Formula	Space group	System	Functional	Remark	Result
SiO2 on (1-100) GaN	-	Si atom (bonded to 3 O at 1.61 to 1.63 Å and 1 Si at 2.41 Å; 1.2 Å from the defect's centre; 4.6 Å into the amorphous SiO2 from the interface) at an O vacancy (charge 0; 4.3 Å into the amorphous SiO2 from the interface) in a stack	HSE06 ΔSCF	atoms' shifts narrowly missed their lab check; one small model of the interface; the frozen core made Si's shifts 12% too large in test molecules	ΔE_B(Si 2p) referenced to the average line position inside the a-SiO2 layer without the defect -0.90 eV
HfO2 on Si(001)	-	Si atom (bonded to 1 P at 2.20 Å and 3 Si at 2.37 to 2.42 Å; bonded to the added P; 1.6 Å into the Si from the interface) at a Si dangling bond (backed by two Si and one O) with P in place of the Si (charge -2; 0.4 Å into the Si from the interface) in a stack	PBEsol ΔSCF on HSE06 geometries	atoms' shifts narrowly missed their lab check; one small model of the interface; includes a wider rearrangement of the stack; the frozen core made Si's shifts 12% too large in test molecules	ΔE_B(Si 2p) referenced to the mean E_B inside the Si without the defect -0.24 eV; initial-state part of ΔE_B(Si 2p) w.r.t. the mean E_B of interior sites in the Si with the defect absent -0.26 eV; final-state shift ΔE_FS(Si 2p) from the mean line inside defect-free Si 0.02 eV
polar-face SiO2/4H-SiC interface model 3	-	Si atom (bonded to 1 H at 1.79 Å and 4 C at 1.89 to 1.93 Å; bonded to the added H; 6.4 Å into the 4H-SiC from the interface at the C face (000-1) of 4H-SiC) at interstitial H (charge -1; 7.0 Å into the 4H-SiC from the interface at the C face (000-1) of 4H-SiC) in a stack	HSE06 ΔSCF	atoms' shifts narrowly missed their lab check; one small model of the interface; the frozen core made Si's shifts 12% too large in test molecules	Si 2p core-level shift relative to the mean binding energy inside defect-free 4H-SiC -0.56 eV
HfO2/SiO2 on strained Si0.75Ge0.25(001) with the in-plane lattice constant of Si	-	Si atom (bonded to 1 O at 1.63 Å, 1 C at 1.86 Å and 2 Ge at 2.37 Å; bonded to the added C; 0.4 Å into the Si0.75Ge0.25 from the Si0.75Ge0.25/SiO2 interface at the channel's lower face) at a Si dangling bond (backed by two Ge and one O) with added CH3 (charge 0; 1.1 Å into the amorphous SiO2 from the Si0.75Ge0.25/SiO2 interface at the channel's lower face) in a stack	HSE06 ΔSCF	atoms' shifts narrowly missed their lab check; one small model of the interface; the alloy is an ordered stand-in; the frozen core made Si's shifts 12% too large in test molecules	Si 2p core-level shift relative to the same atom in the defect-free structure -0.09 eV
zircon-type HfSiO4	-	oxygen vacancy adjacent to a substitutional lanthanum impurity at the hafnium site, charge -1, atom: Si with 3 O at 1.67 to 1.69 Å, 1.4 Å from the defect	r2SCAN ΔSCF	such values missed their lab check; the frozen core may make Si's shifts 10 to 20% too large	Si 2p core-level shift relative to the perfect crystal -1.65 eV; Si 2p BE shift due to initial-state effects, relative to the perfect lattice -1.04 eV; final-state relaxation contribution to the Si 2p BE shift from the perfect-lattice value -0.61 eV
Al2O3 on (001) silicon	-	Si atom (bonded to 4 Si at 2.35 to 2.37 Å; 4.1 Å from the defect's centre; 8.6 Å into the Si from the interface) at interstitial H (charge +1; 7.8 Å into the Si from the interface) in a stack	PBEsol ΔSCF on HSE06 geometries	atoms' shifts narrowly missed their lab check; one small model of the interface; the frozen core made Si's shifts 12% too large in test molecules	ΔE_B(Si 2p) referenced to the mean E_B inside the Si without the defect 0.35 eV; initial-state part of ΔE_B(Si 2p) w.r.t. the mean E_B of interior sites in the Si with the defect absent 0.36 eV; final-state shift ΔE_FS(Si 2p) from the mean line inside defect-free Si -0.01 eV
pseudomorphic Si0.75Ge0.25 on Si(001)	-	Si atom (bonded to 1 H at 1.68 Å, 3 Si at 2.33 to 2.34 Å and 1 Ge at 2.57 Å; bonded to the added H; 7.8 Å into the Si0.75Ge0.25 from the other interface) at interstitial H (charge -1; 7.8 Å into the Si0.75Ge0.25 from the interface) in a stack	r2SCAN ΔSCF on HSE06 geometries	atoms' shifts narrowly missed their lab check; one small model of the interface; the frozen core made Si's shifts 12% too large in test molecules	Si 2p core-level shift relative to the same atom in the defect-free structure -0.41 eV
4H-SiC	P63mc	B on C's site next to Cl on C's site, 4H polytype, charge 0, on the C site with 4 Si at 1.88 to 1.90 Å and the C site with 4 Si at 1.89 Å, atom: Si with 2 C at 1.83 to 1.84 Å, 1 B at 1.85 Å and 1 Cl at 2.30 Å, 1.9 Å from the defect	PBEsol ΔSCF on r2SCAN geometries	such values missed their lab check; the frozen core may make Si's shifts 10 to 20% too large; less sure, as charge may have moved towards the hole	ΔE_B(Si 2p) relative to the same site in the perfect lattice -0.01 eV; Si 2p core-level shift with respect to the site-averaged pristine bulk value 0.01 eV
amorphous Al2O3 on amorphous SiO2	-	Si atom (bonded to 1 H at 1.47 Å and 3 O at 1.62 to 1.63 Å; bonded to the added H; 2.6 Å into the amorphous SiO2 from the interface) at interstitial H (charge -1; 3.8 Å into the amorphous SiO2 from the interface) in a stack	PBEsol ΔSCF on HSE06 geometries	atoms' shifts narrowly missed their lab check; one small model of the interface; atoms move off their sites; the frozen core made Si's shifts 12% too large in test molecules	Si 2p core-level shift relative to the same atom in the defect-free structure -1.42 eV; initial-state term of ΔE_B(Si 2p) relative to the same atom in the defect-free model -1.43 eV; final-state (screening) contribution to the Si 2p binding energy shift relative to the same atom in the defect-free structure 0.01 eV
AlAs	-	hydrogen interstitial adjacent to a substitutional silicon impurity at the aluminum site, charge 0, atom: Si with 1 H at 1.55 Å and 4 As at 2.39 to 2.84 Å, part of the defect	r2SCAN ΔSCF	such values missed their lab check; one k-point can split like atoms by about 0.3 eV; the frozen core may make Si's shifts 10 to 20% too large; less sure, as charge may have moved towards the hole	Si 2p binding energy minus that of silicon substituting for aluminum in charge state +1 -0.76 eV; final-state screening term in ΔE_B(Si 2p) relative to Si_Al(q = +1) 0.07 eV
heteroepitaxial Si0.5Ge0.5 on Si(001) constrained to the substrate's in-plane lattice constant	-	Si atom (bonded to 2 Si at 2.37 to 2.50 Å and 1 Ge at 2.42 Å; 2.0 Å from the defect's centre; 2.1 Å into the Si0.5Ge0.5 from the interface) at a Ge vacancy (charge -1; spin moment 1 μB; 3.5 Å into the Si0.5Ge0.5 from the interface) in a stack	PBEsol ΔSCF on HSE06 geometries	atoms' shifts narrowly missed their lab check; one small model of the interface; the mean of any spin-split line; includes a move of the unpaired electrons, which photoemission may not show; the frozen core made Si's shifts 12% too large in test molecules	Si 2p BE shift (reference: mean line position inside defect-free Si0.5Ge0.5) -0.15 eV
polar-oriented Al0.25Ga0.75N with Si3N4 overlayers	-	Si atom (bonded to 4 N at 1.71 to 1.78 Å; 3.4 Å from the defect's centre; 3.2 Å into the amorphous Si3N4 from the interface at the N face (000-1) of Al0.25Ga0.75N) at an N vacancy (charge +3; 4.0 Å into the amorphous Si3N4 from the interface at the N face (000-1) of Al0.25Ga0.75N) in a stack	r2SCAN ΔSCF on HSE06 geometries	atoms' shifts narrowly missed their lab check; one small model of the interface; the frozen core made Si's shifts 12% too large in test molecules	Si 2p core-level shift relative to the same atom in the defect-free structure 1.69 eV
Hf0.5Zr0.5O2/SiO2 on a (001)-oriented silicon substrate	-	Si atom (bonded to 4 O at 1.59 to 1.62 Å; 3.5 Å from the defect's centre; 1.7 Å into the amorphous SiO2 from the SiO2/Hf0.5Zr0.5O2 interface nearest the channel's lower face) at an O vacancy (charge +2; 0.9 Å into the amorphous Hf0.5Zr0.5O2 from the SiO2/Hf0.5Zr0.5O2 interface nearest the channel's lower face) in a stack	r2SCAN ΔSCF on HSE06 geometries	atoms' shifts narrowly missed their lab check; one small model of the interface; includes a wider rearrangement of the stack; atoms move off their sites; the frozen core made Si's shifts 12% too large in test molecules	Si 2p core-level shift relative to the same atom in the defect-free structure -0.13 eV
SiO2/Si3N4	-	Si atom (bonded to 2 O at 1.65 to 1.66 Å and 2 N at 1.70 to 1.71 Å; 1.6 Å from the defect's centre; 1.3 Å into the amorphous Si3N4 from the interface) at an O vacancy (charge +2; 0.2 Å into the amorphous SiO2 from the interface) in a stack	HSE06 ΔSCF	atoms' shifts narrowly missed their lab check; one small model of the interface; the defect has rebonded away from its first site; the frozen core made Si's shifts 12% too large in test molecules; not converged with the cell's size	Si 2p core-level shift relative to the same atom in the defect-free structure 1.82 eV
SiO2 on (111) silicon	-	Si atom (bonded to 1 H at 1.47 Å and 3 O at 1.63 to 1.65 Å; 1.6 Å from the defect's centre; 2.6 Å into the amorphous SiO2 from the interface) at an O dangling bond (backed by one Si) (charge 0; spin moment 1 μB; 4.2 Å into the amorphous SiO2 from the interface) in a stack	PBEsol ΔSCF on HSE06 geometries	atoms' shifts narrowly missed their lab check; one small model of the interface; the mean of any spin-split line; atoms move off their sites; the defect has rebonded away from its first site; the frozen core made Si's shifts 12% too large in test molecules	Si 2p core-level shift relative to the same atom in the defect-free structure 1.28 eV
polar-oriented GaN with Si3N4 overlayers	-	Si atom (bonded to 3 N at 1.73 to 1.77 Å and 1 Si at 2.63 Å; 1.3 Å from the defect's centre; 3.3 Å into the amorphous Si3N4 from the interface at the N face (000-1) of GaN) at an N vacancy (charge -1; 4.0 Å into the amorphous Si3N4 from the interface at the N face (000-1) of GaN) in a stack	HSE06 ΔSCF	atoms' shifts narrowly missed their lab check; one small model of the interface; a bond of the stack has broken; the frozen core made Si's shifts 12% too large in test molecules	ΔE_B(Si 2p) referenced to the average line position inside the a-Si3N4 layer without the defect -1.63 eV